Crystal & Space group & Case & Theory & net spin moment [μ_B/atom] \\
\hline
Fe2GeC4 & Fd-3m & on the lattice of Fe2GeO4 & DFT (PBEsol) & 0.40 \\